Formula, Space group, Case, Functional, Remark, Result
hydrolysis of the Si–N bond in the silicon nitride cluster model SiF3-N(SiH3)2 by water in aqueous solution, -, "neat H₂O, 2 added explicit H₂O, associative route other than the lowest-lying one located", r²SCAN-D4/SMD//B3LYP-D4, this method missed its lab check; ωB97M-V's Si-N barriers are far below those from measured etch rates, Δ‡G at 25 °C (greatest increase from the reactants or any preceding local minimum) 39.8 kJ mol⁻¹
"wz-AlN:In,La with 8.33% In and 8.33% La as percentages of all cation sites", -, "fully relaxed, one Al40In4La4N48 SQS, uniform switching through the layered hexagonal (P6_3/mmc) structure", LDA, not checked against measurements, "ferroelectric switching barrier 271.4 meV per formula unit; energy of the polarization-reversed state with respect to the starting state, for a fixed dopant arrangement 4.7 meV per formula unit; ½ΔP on switching, c-axis component 126.3 μC/cm²"
2H-MoTe2, P63/mmc, interstitial Li, HSE06, a lower state may be missing; this method missed its lab check, most positive thermodynamically stable charge state 1 e; q_min (lowest stable charge state) 0.00 e
Si (elemental silicon), -, "interstitial Cl atom complexed with C on a lattice site (Cl_i–C_Si), spin state with total moment 0 μB for defect charge +1 and 1 μB for defect charge 0", r2SCAN, "from an extrapolated curve; such barriers missed their lab check, and real ones can be far lower", "classical e⁻ capture barrier (CCD curve crossing, q_initial = +1) 0.01 eV; Marcus barrier for electron capture in charge state +1 0.00 eV; hole capture barrier from Marcus theory (initial charge state 0) 0.39 eV"